First-principles data

At the optB88-vdW level, trigonal InAl$_3$SbAs$_3$ (space group P3m1) ((10$\bar{1}$0) in-plane biaxial strain of -1.5%) shows an elastic strain energy of 4.561 meV per atom and an average of the two in-plane principal stresses (tension taken as positive) of -1.857 GPa.
According to r²SCAN+rVV10, tetragonal TiPtRhZn (space group I$\bar{4}$m2) (keeping the TiPtNiZn lattice) has an electronic density of states near the Fermi level (within about 0.2 eV) of 0.384 states/eV per atom and a Fermi-surface average of v$_F$ of 6.062 10⁵ m/s.
According to DFT-PBEsol, rutile RuO$_2$ ((110) in-plane biaxial strain of +3%) has a lowest zone-center optical phonon frequency (negative if imaginary) of 173.6 cm⁻¹.
According to rev-vdW-DF2, tetragonal ScNbSn (space group P4/nmm) has an enthalpy of formation of -0.37 eV per atom.
According to DFT-r2SCAN, cubic RhPdAs (space group F$\bar{4}$3m) (keeping the RhNiAs lattice) has a calculated bandgap energy of 0.00 eV.
At the DFT-HSE06 level, orthorhombic CaMg$_2$CdO$_4$ (space group Cmmm) shows a m$_e$* of 0.31 m_e.
At the DFT-r2SCAN level, Ti4Ag (space group I4/mmm) shows a density ρ of 5.784 g/cc, an average nearest-neighbor distance ⟨d$_{NN}$⟩ of 2.851 Å, an a of 2.911 Å, a unit-cell parameter c of 20.29 Å and an average nearest-neighbor distance at the 8-coordinate Ag site of 2.913 Å.
According to Stillinger-Weber (force field), HgZn3S4 (space group Amm2) has a volume of 21.2 A^3/atom.
At the DFT-PBEsol level, orthorhombic FeS$_2$ ((001) in-plane biaxial strain of +0.75%) shows a calculated direct band gap of 1.173 eV.
According to DFT-PBEsol, BaAu2Ga2 (space group I4/mmm) has a calculated bandgap energy of 0.00 eV.
According to PET-OMat-S (machine-learned potential), tetragonal ZnGa$_2$SnAs$_4$ (space group I$\bar{4}$2m) has a bulk modulus of 55 GPa.
At the vdW-DF3-opt1 level, tetragonal MoRh$_2$Cu (space group I4/mmm) shows a calculated bandgap energy of 0.00 eV.
At the BEEF-vdW level, cubic Co$_3$CdN (space group Pm$\bar{3}$m) shows a lowest zone-center optical phonon frequency (negative if imaginary) of 142.4 cm⁻¹.
According to DFT-r2SCAN, tetragonal CrCoPd$_2$ (space group P4/mmm) has a lowest zone-center optical phonon frequency (negative if imaginary) of 140.4 cm⁻¹.
At the DFT-r2SCAN level, orthorhombic MnAu$_5$ (space group Cmmm) shows a lowest zone-center optical phonon frequency (negative if imaginary) of 56.38 cm⁻¹.
At the r²SCANh level, triclinic Cu$_2$BiAlOSe$_3$ (space group P1) shows a volume of 20.5 A^3/atom.